At the GGA-PBEsol level, the (110) surface plane of Ag2Cr2SnS6 (C2/m, No. 12) (10.3 Å thick) shows a γ_surf of 0.70 J/m2.

According to HSE, the (10-10) surface plane of Sc3PtZn3Si2 (P-62m, No. 189) (11.3 Å thick) (remark: doubtful: it includes the strain energy of another functional's geometry) has a γ_surf of 1.63 J/m2.

According to r²SCAN, the (100) surface of MoIr2Co (I4/mmm) (7.6 Å film) has a γ_surf of 3.23 J/m2.

At the WC level, the (010) surface plane of AuAgSn2 (P21/m, No. 11) (4.3 Å thick) (remark: doubtful: it includes the strain energy of another functional's geometry) shows a γ_surf of 0.65 J/m2.

At the PET-OMAD-S (machine-learned potential) level, the (001) surface plane of LaPtGe2 (Cmcm, No. 63) (8.8 Å thick) shows a γ_surf of 0.90 J/m2.

According to r²SCAN, the (100) surface plane of La2Rh2Au (P4/mbm, No. 127) (7.4 Å thick) has a γ_surf of 1.15 J/m2.

At the HSE level, the (100) surface of LuSeO3F (P21/m) (8.5 Å film) shows a γ_surf of 0.47 J/m2.

According to GGA-PBEsol, the (100) surface plane of CuIn2PSe2 (I-4m2, No. 119) (6.2 Å thick) has a γ_surf of 0.60 J/m2.

At the HSE level, the (10-10) surface of HfIrIn (P-62m) (8.8 Å film) (remark: doubtful: it includes the strain energy of another functional's geometry) shows a γ_surf of 1.93 J/m2.

At the MS0 level, the (110) surface of B19 TiPt (Pmma) (8.2 Å film) (remark: doubtful: it includes the strain energy of another functional's geometry) shows a γ_surf of 2.21 J/m2.

At the GGA-PBEsol level, the (11-20) surface plane of Li2TiN2 (P-3m1, No. 164) (9.1 Å thick) shows a γ_surf of 1.59 J/m2.

According to GAM, the (010) surface plane of BaRu2Ge2 (Fddd, No. 70) (13.1 Å thick) (remark: doubtful: it includes the strain energy of another functional's geometry) has a γ_surf of 1.21 J/m2.

At the BEEF-vdW level, the (100) surface plane of BaRuZnP (P4/nmm, No. 129) (7.9 Å thick) (remark: doubtful: it includes the strain energy of another functional's geometry) shows a γ_surf of 0.85 J/m2.

At the HSE level, the (110) surface plane of SrCa2Au3 (P4/mmm, No. 123) (7.7 Å thick) (remark: doubtful: it includes the strain energy of another functional's geometry) shows a γ_surf of 0.59 J/m2.

According to GGA-PBEsol, the (100) surface plane of Cu8Ge (I4/mmm, No. 139) (15.3 Å thick) has a γ_surf of 1.72 J/m2.

According to LDA, the (111) surface plane of Rh3Ga (Pm-3m, No. 221) (13.1 Å thick) has a γ_surf of 1.93 J/m2.

At the r²SCAN level, the (100) surface plane of FePt (C2/m, No. 12) (13.0 Å thick) shows a γ_surf of 1.84 J/m2.

According to HSE, the (001) surface plane of LaRhSi2 (Cmcm, No. 63) (8.4 Å thick) (remark: doubtful: it includes the strain energy of another functional's geometry) has a γ_surf of 1.33 J/m2.

According to MACE-MPA-0 (machine-learned potential), the (110) surface plane of Ti3Fe2Pd (P4/mmm, No. 123) (4.1 Å thick) has a γ_surf of 1.98 J/m2.

At the PET-OMAD-S (machine-learned potential) level, the (10-10) surface plane of Pd3AgCu2 (P-3m1, No. 164) (7.1 Å thick) shows a γ_surf of 1.68 J/m2.

At the rev-vdW-DF2 level, the (10-10) surface plane of CaPt2In (P63/mmc, No. 194) (11.8 Å thick) (remark: doubtful: it includes the strain energy of another functional's geometry) shows a γ_surf of 1.42 J/m2.

According to HSE, the (10-11) surface plane of LaC8 (P6/mmm, No. 191) (9.5 Å thick) (remark: doubtful: it includes the strain energy of another functional's geometry) has a γ_surf of 1.57 J/m2.

At the TM level, the (110) surface of TiAgCuAl (P4mm) (6.0 Å film) (remark: doubtful: it includes the strain energy of another functional's geometry) shows a γ_surf of 1.88 J/m2.

According to HSE, the (110) surface of Rh2ZnB (Cmcm) (13.9 Å film) (remark: doubtful: it includes the strain energy of another functional's geometry) has a γ_surf of 2.04 J/m2.